K3SmSi2O7 (space group P63/mcm) by HSE06 (remark: 4f levels left out) => calculated least direct gap 5.20 eV
TiAg3Y3S8 (space group R-3m, rhombohedral) by r2SCAN => r2SCAN gap without the coupling 0.90 eV